Task: estimate the vdW-DF3-opt1 result for CuPt (Pmmn) (remark: doubtful: it includes the strain energy of another functional's geometry).
Answer: formation enthalpy -0.1 eV atom⁻¹

Q: What does HSE06 give for Hg2PbSeTe2 (Cm)?
A: The calculated E_gap is 1.2 eV.